DFT results

compound, case, functional, bond length C-H [Å], bond length C-C [Å], height above the adsorbate-free surface's top heavy atom [Å]
pristine Ru(0001), "C atom (bonded to 2 H and 2 C; one of 2 alike) of intact adsorbed trimethyl(pyrrolidino)silane, θ = 0.99 nm⁻²", r²SCAN+rVV10, 1.09, 1.52, 3.7